Computed values

O diffusion into the Al-terminated Al3Ta(110) surface, 1.4 O/nm², most stable surface site → most stable subsurface site within the top 2.15 Å by r²SCAN+rVV10 on rescaled rev-vdW-DF2 geometries (remark: not checked against measurements) → ZPE-uncorrected overall barrier 2.92 eV
a-InGaZnO (In:Ga:Zn = 3:1:2), Zn atom (bonded to 4 O; 2.62 Å from the defect) at interstitial H (charge -1; as a hydroxyl; nearest metals Zn at 2.5 Å, Ga at 2.6 Å, Zn at 2.6 Å, Zn at 2.6 Å and In at 2.7 Å) by DFT (r2SCAN) (remark: not checked against measurements; a learned potential made the glass; it may ionize in a larger cell; metals trap two of the electrons, and in HSE06 such forms are almost never as stable as charge +1; includes a lasting rearrangement of the glass; without the cell's charged background, about 0.2 eV higher per unit of positive charge; with the core hole its sign may differ) → Zn 1s binding energy shift without final-state effects, relative to the Zn average in the defect-free film -0.01 eV, initial-state chemical shift of the Zn 1s XPS binding energy from the same atom's defect-free value -0.03 eV
single gas-phase pair of neutral Rb and Ta atoms, lowest electronic state found, head-on collision, vs. center-of-mass energy by scalar-relativistic PBE0 (remark: not checked against measurements; lacks spin-orbit coupling, which matters here) → minimum internuclear distance at a collision energy of 1 eV 2.328 Å, minimum internuclear distance at a collision energy of 3 eV 2.073 Å, minimum internuclear distance at a collision energy of 10 eV 1.767 Å, minimum internuclear distance at a collision energy of 30 eV 1.492 Å, minimum internuclear distance at a collision energy of 100 eV 1.191 Å
TiCl4 on the Si-terminated C49-TiSi2(021) surface (a < c < b) by r²SCAN+rVV10//rev-vdW-DF2 (remark: the same calculation in rev-vdW-DF2 missed its lab check on binding energies) → Gibbs adsorption energy within the harmonic approximation at 200 °C and 10 Pa 0.73 eV, Gibbs adsorption energy within the harmonic approximation at 300 °C and 10 Pa 0.95 eV, Gibbs adsorption energy within the harmonic approximation at 400 °C and 10 Pa 1.18 eV
the coincidence interface of Rh(111) with β-Si3N4(0001), matched at 25:3 surface cells, rotated by 30°, Si3N4 strained by 2% and 2% by r²SCAN+rVV10 (remark: not checked against measurements; an idealized interface) → energy per unit area to cleave the Rh just behind its interfacial layer 4.60 J/m^2
IGZO (P2/m, #10), Ga_{i}, Ga and Zn ordered in rows, charge +2, spin 1/2, about Cs symmetry, nucleus: O with 1 Zn at 2.04 Å and 3 In at 2.10 to 2.16 Å, 2.1 Å from the atom with the most spin, mean of 2 alike by r²SCAN on HSE06 geometries (remark: this charge is never the stable one; the sign means little, as η is near 1) → e²qQ/h for ¹⁷O -1.71 MHz
free-standing HfO2 slab (parent phase: antipolar orthorhombic Pbca, orientation: (100), cation layers: 6), hkl in the 10.0 × 5.2 × 5.0 Å cell setting, 3 H2O/26 Å² adsorbed on each face by r²SCAN on r²SCAN+rVV10 geometries (remark: not checked against measurements; some molecules are loosely bound and turn easily; sensitive to the arrangement of H) → magnitude of the vacuum-level offset between the two faces 0.00 eV
zinc-blende GaP (F-43m), O on P's site next to a vacancy of Ga, in its lowest form at each charge by DFT (r2SCAN) (remark: not checked against measurements) → lowest principal value of the elastic dipole tensor for q = -2, EF = E_VBM (positive = expansive) -15.8 eV, intermediate principal double-force moment of the defect (elastic dipole, positive = expansive), charge -2, Fermi level at the top of the valence band -15.8 eV, highest elastic dipole principal value for the defect with charge -2, Fermi level at the top of the valence band (expansion positive) -8.6 eV
silicon, Au_{Si}, charge 0, spin 1/2, about C1 symmetry, nucleus: Si with 3 Si at 2.33 to 2.38 Å and 1 Au at 2.44 Å, 3.97 Å from the atom with the most spin by r²SCAN on HSE06 geometries (remark: not the lowest state that a search found; the ground state is unsure) → net spin within the atom's Voronoi cell 0.165 electrons
solution-phase reaction H3PO4 + S(GeH3)(GeH2OH) → P(O)(OH)2(OGeH2OH) + SH(GeH3) (solvent: water), undissociated solutes at 1 mol L⁻¹ in pure water, no explicit solvent molecules by DLPNO-CCSD(T)/CBS//B3LYP-D4 plus ωB97M-V/SMD solvation (remark: checked against only a few measurements) → free-energy change ΔG from reactants to products at 25 °C 3.7 kJ/mol
AlN2Ti (I41/amd, #141), Zn_{i}, alloy with ordered site occupancies by RPBE on r²SCAN geometries (remark: not checked against measurements) → E_sol(Zn) vs. bulk Zn 9.14 eV
Se on W's site in free-standing monolayer WSSe (Janus 2H) by rev-vdW-DF2 (remark: such values missed their lab check) → trap level Et − Ev (+1/0) 0.00 eV, trap depth Ec − Et (+1/0) 1.75 eV, vacuum-referenced (+1/0) charge transition level -5.64 eV, trap level Et − Ev (0/-1) 1.24 eV, trap depth Ec − Et (0/-1) 0.50 eV, vacuum-referenced (0/-1) charge transition level -4.40 eV